First-principles data

Task: estimate the r2SCAN+rVV10 result for a surface Mo atom (bonded to O and 10 Mo, and to 2 Si of the adsorbate; 1.0 Å below the adsorbate-free surface's top heavy atom) beside intact adsorbed Si2H6 on Mo(110), with half a layer of O in threefold hollows (2×1) (coverage 0.89 per nm²) (remark: partly dissociated, with a bond stretched by over 18%).
Answer: bond length d(Mo-O) 2.14 angstrom, min. Mo-Mo bond distance 2.65 angstrom, longest Mo–Mo bond length 3.31 angstrom, minimum Mo–Si bond distance to the adsorbed species 2.56 angstrom and distance from Mo to its farthest bonded Si neighbour in the adsorbate 2.63 angstrom